Calculated properties

Crystal, Space group, Case, Method, Result
Bi1 O4 Sb1, P-1, at a pressure of 5 GPa, revTPSS, calculated E_g^dir 2.339 eV
Ge1 Sn1, P3m1, (0001) in-plane biaxial strain of -2.4%, DFT (PBEsol), calculated bandgap energy 0.00 eV